PBE+D4 predicts that B1 InN (remark: doubtful: it includes the strain energy of another functional's geometry) has an energy difference ΔE with respect to the wurtzite phase of 166.4 meV per atom.
GFN1-xTB (tight binding) gives zinc-blende GaN (space group F-43m) an energy difference ΔE with respect to the wurtzite phase of -10.90 meV per atom.
PBE+D3 predicts that B1 AlN has an energy difference ΔE with respect to the wurtzite phase of 131.4 meV per atom.